First-principles data

When BaTiSi3O9 (P-6c2, #188) (absolute temperature 600 K) is calculated with r²SCAN, the lattice contribution to the thermal conductivity parallel to a is 1.7 W m⁻¹ K⁻¹, the lattice thermal conductivity along the b axis is 1.7 W m⁻¹ K⁻¹ and the κ_lat (c axis) is 2.7 W m⁻¹ K⁻¹.
When AgInSiSe4 (I-4, #82) is calculated with r2SCAN+rVV10, the Ag-projected mean phonon frequency is 76 cm-1, the In-projected mean phonon frequency is 120 cm-1, the Si-projected mean phonon frequency is 362 cm-1 and the Se-projected mean phonon frequency is 149 cm-1.
When Mn2Te3O8 (C2/c, #15) (absolute temperature 300 K) is calculated with r2SCAN+U, the lattice heat conductivity is 1.9 W m⁻¹ K⁻¹, the lattice thermal conductivity without isotope scattering is 1.9 W m⁻¹ K⁻¹, the polycrystalline lattice thermal conductivity (100 nm grain size) is 1.5 W m⁻¹ K⁻¹, the lattice thermal diffusivity (D_lat) is 0.92 mm²/s, the heat capacity at constant volume (Cv) is 2.07 MJ/(m³ K) and the heat-capacity-weighted phonon–phonon linewidth in per cent of frequency is 3.5.
We ran r2SCAN+rVV10 on PrOI (P4/nmm, #129) (absolute temperature 300 K) and found that its lattice contribution to the thermal conductivity parallel to a is 9.2 W m⁻¹ K⁻¹, its lattice thermal conductivity along the b axis is 9.2 W m⁻¹ K⁻¹ and its κ_lat (c axis) is 1.1 W m⁻¹ K⁻¹.
When Ag5BiF8 (I-4, #82) is calculated with r²SCAN, the electronic contribution to the dielectric constant is 3.83, the phonon contribution to the static permittivity is 13.3, the refractive index n is 1.96, the birefringence is 0.031, the sub-bandgap reflectance is 0.105 and the electronic polarizability is 22.7 Å³ per formula unit.
We ran HSE06 with spin–orbit coupling on YCuPb (P63mc, #186) and found that its S (undoped, 300 K) is -15 μV K⁻¹, its S (undoped, 600 K) is -27 μV K⁻¹ and its S (undoped, 900 K) is -34 μV K⁻¹.
We ran r²SCAN on MgHgS2 (I-42d) (remark: signs depend on the cell's orientation) and found that its Pockels coefficient r63 is -9.20 pm/V and its Pockels coefficient r41 is -5.79 pm/V.
When ZnGaAlSe4 (I-4, #82) (absolute temperature 600 K) is calculated with r²SCAN, the lattice heat conductivity is 4.3 W m⁻¹ K⁻¹, the lattice thermal conductivity without isotope scattering is 4.4 W m⁻¹ K⁻¹, the polycrystalline lattice thermal conductivity (100 nm grain size) is 2.7 W m⁻¹ K⁻¹, the lattice thermal diffusivity (D_lat) is 2.6 mm²/s, the heat capacity at constant volume (Cv) is 1.69 MJ/(m³ K) and the heat-capacity-weighted phonon–phonon linewidth in per cent of frequency is 1.9.